First-principles data

When an As substitutional on Se (As$_\text{Se}$) in chalcopyrite CuGaSe$_2$ (1 in 16) is calculated with r²SCAN, the lattice parameter along the a axis is 5.591 Å, the c is 11.16 Å, the average distance from the dopant site to its 4 nearest neighbors is 2.365 Å and the ΔV/V (per-atom volumes) is -0.071 %.
We ran LDA on a (11$\bar{2}$0)-oriented surface of Mg$_2$Ti$_4$CN (space group P$\bar{3}$m1) (7.6 Å film) and found that its density of electronic states g(E) within roughly 0.2 eV on either side of the Fermi level is 0.937 states/eV per atom.
When CaSiN$_2$ (space group Pna2$_1$) is calculated with r²SCAN, the lattice parameter along the a axis is 5.262 Å, the cell parameter along the b axis is 7.294 Å and the c is 5.164 Å.
When HgGeSb$_2$ (space group I$\bar{4}$2d) is calculated with HSE06 (remark: doubtful: it includes the strain energy of another functional's geometry), the formation energy per atom is 0.04 eV atom⁻¹.
We ran r²SCAN on a neutral Si vacancy (V$_\text{Si}$) (site 1 of 3) in Si$_3$CGe$_2$ (space group Cm) (36-atom cell) and found that its density of electronic states g(E) within roughly 0.4 eV on either side of the Fermi level is 0.172 states/eV per atom.
When Pd3Au3Ag (space group P63/m) is calculated with GGA-PBEsol, the density of electronic states g(E) within roughly 0.4 eV on either side of the Fermi level is 0.747 states/eV per atom, the polycrystalline shear modulus in the Voigt-Reuss-Hill approximation is 46.46 GPa, the Hill-averaged Young's modulus is 128.1 GPa, the C$_{11}$ is 252.7 GPa, the C$_{12}$ is 154.6 GPa and the C$_{13}$ is 124.1 GPa.
When a neutral C-on-Si antisite (C$_\text{Si}$) in CeCr$_2$CSi$_2$ (space group P4/mmm) (24-atom cell) is calculated with GGA-PBEsol, the density of electronic states g(E) within roughly 0.4 eV on either side of the Fermi level is 1.258 states/eV per atom.
We ran GGA-PBEsol on the (11-20) surface of NaTl2CrCl6 (space group P-3m1) (13.8 Å film) and found that its IP is 6.03 eV.